Computed values

AgCuCdSiSe4 in I-4 / r2SCAN+rVV10 / density ρ: 5.52 g/cc / decomposition energy ΔEd (compound minus competing phases): 18 meV atom⁻¹ / cohesive energy: 3.45 eV atom⁻¹
LaO(O2) in Cmcm / r2SCAN+rVV10 / density ρ: 5.86 g/cc / decomposition energy ΔEd (compound minus competing phases): 42 meV atom⁻¹ / cohesive energy: 5.57 eV atom⁻¹
HfNiAl in No. 189 / r2SCAN+rVV10 / density ρ: 9.55 g/cc / decomposition energy ΔEd (compound minus competing phases): -65 meV atom⁻¹ / cohesive energy: 5.78 eV atom⁻¹ / D(EF): 0.32 per eV per atom
Zr2CoCuSn2 in No. 115 / DFT-PBEsol / density ρ: 7.93 g/cc / decomposition energy ΔEd (compound minus competing phases): -59 meV atom⁻¹